Task: estimate the r2SCAN result for an O atom (bonded to 3 In; to 3 In and 1 Ga without the defect; 2.63 Å from the defect) at an O vacancy (charge +2; the missing O was bonded to 1 In, 1 Ga and 1 Zn; nearest metals Zn at 2.2 Å, Ga at 2.5 Å, In at 2.7 Å, Ga at 3.2 Å and In at 3.4 Å) in melt-quenched amorphous InGaZnO4 (quench rate 3 K/ps) (remark: not checked against measurements; a learned potential made the glass; without the cell's charged background, about 0.2 eV higher per unit of positive charge; with the core hole its sign may differ).
Answer: initial-state O 1s core-level shift (CLS) from the mean O binding energy in the defect-free film 0.22 eV and ΔE_B(O 1s, initial state) with respect to the same site in the defect-free cell -0.10 eV